DFT results

Crystal & Symmetry & System & Theory & Result \\
\hline
GaTlSeTe & P-6m2 & antimony dopant on a tellurium site, 1 in 8 & PBE+D3(BJ) & lattice constant a 4.143 Å; lattice constant c 16.49 Å; mean distance from the doped site to its 3 nearest neighbours 2.626 Å; change in volume per atom -0.804 % \\
Mo3WS2Te6 & P-6m2 & - & rev-vdW-DF2 & lattice constant a 3.439 Å; lattice constant c 27.29 Å \\